compound & symmetry & case & functional & Bader charge of Te (ground state) [e] & change in the Bader charge of Te (from the perfect crystal) [e] \\
\hline
zinc blende CdTe & F$\bar{4}$3m, No. 216 & Ge$_{\mathrm{Cd}}$ center, charge +2, atom: Te with 1 Ge at 2.66 Å and 3 Cd at 2.98 Å, 2.7 Å from the defect & r²SCAN & -0.45 & 0.15 \\